Crystal; Space group; Theory; Result
fluorosulfonyl azide; #9; r2SCAN+rVV10 shifted to the HSE06 gap; "n (λ = 589 nm, E nearly ⊥ ab) 1.49; n (E ∥ b, λ = 589 nm) 1.62; refractive index for 589 nm light polarised at an angle of 9° to the a-axis 1.89"
Cs2KYAs2; #72; r2SCAN+rVV10 shifted to the HSE06 gap; "refractive index na at 589 nm 2.69; n (E ∥ b, λ = 589 nm) 2.86; nc(589 nm) 3.01"